DFT results

| Compound | Space group | Case | Functional | Remark | E<sub>vac</sub> − E<sub>CBM</sub> [eV] | measured |
|---|---|---|---|---|---|---|
| BiAs | R3m | (11-20) surface, 4.2 Å film | PBE | - | 4.21 | - |
| S<sub>3</sub>Sb<sub>2</sub> | P-3m1 | nanosheet, layer number N = 1 | r2SCAN+D4 | - | 4.99 | - |
| Al<sub>3</sub>Ga<sub>2</sub>InSb<sub>6</sub> | C2 | (100)-oriented surface, 6.7 Å thick | PBE | - | 4.56 | - |
| Ga2TeSe | P63mc | sheet, 1 layer | PBE+D3(BJ) | doubtful | 3.81 | - |
| ILi | - | (110) thin film, thickness ~11 Å, Cl replacing the outermost I atoms | PBE | - | 1.81 | - |
| 3C-SiC | F-43m | (110) surface, 9.3 Å film, hydrogen-capped | HSE06@PBE | - | 2.70 | - |
| t-HfO<sub>2</sub> | - | (100)-oriented surface, 9.0 Å thick | HSE06@PBE | - | 1.49 | HfO2 (phase not stated): electron affinity = 2.7 eV |
| wurtzite HgSe | - | (11-20)-oriented surface, 10.9 Å thick | LDA | - | 4.93 | - |
| zinc blende Si<sub>0.5</sub>Ge<sub>0.5</sub> | - | (110)-oriented surface, 3.9-Å-thick slab passivated with hydrogen | PBE | - | 2.83 | - |
| O<sub>5</sub>Ta<sub>2</sub> | Cmmm | (010)-oriented surface, 19.5 Å thick | PBEsol | - | 4.70 | O5Ta2 (phase not stated): electron affinity = 3.3 eV |
| β-GaS | P63/mmc | sheet, 1 layer | PBE+D4 | - | 3.80 | - |
| 2H-AlP | - | (10-10)-oriented surface, 16.7 Å thick | r2SCAN | - | 3.75 | - |
| CdZnSe2 | P3m1 | (11-20) surface, 8.3 Å film | PBEsol | - | 4.08 | - |
| InGa3AlAs5 | Imm2 | (010) surface, 8.1 Å film | PBEsol | - | 4.08 | - |
| MgZn4S4Se | R3m | (11-20) surface, 3.9 Å film | r2SCAN | - | 3.03 | - |
| In<sub>3</sub>NP<sub>2</sub> | P3m1 | (11-20)-oriented surface, 7.9 Å thick | r2SCAN+D4 | - | 4.43 | - |
| Bi4Sb2Te9 | - | sheet | r2SCAN | - | 4.24 | - |
| ZnWO4 | P2/c | (001) surface, 7.5 Å film | HSE06@PBE | - | 4.27 | - |
| CdGeI4 | Pm | sheet, 2 layers | PBE+D3(BJ) | - | 3.96 | - |
| Ge2SSe | P21/m | sheet, 3 layers | LDA | - | 3.85 | - |
| ordered Sn<sub>0.5</sub>Ge<sub>0.5</sub>O<sub>2</sub> | Cmmm | (100)-oriented surface, 12.9 Å thick | PBEsol | - | 7.20 | - |
| IrBr3 | C2/m | sheet, 2 layers | HSE06@PBE | - | 3.59 | - |
| HfSSe | P3m1 | nanosheet, 2 layers thick | HSE06 | doubtful | 4.88 | - |
| Ge<sub>4</sub>H | - | nanosheet, H → Br in the outermost H layer | PBEsol | - | 5.24 | - |